Crystal, Symmetry, System, Method, Strain energy [meV/atom], Average in-plane stress (tensile positive) [GPa]
MgPd3Cu2, #164, +3% biaxial strain parallel to (10-10), rSCAN, 15.61, 5.841